DFT results

* ZnBeAsN₃ (Cc): hybrid DFT (HSE06) atomic volume 9.9 Å³ per atom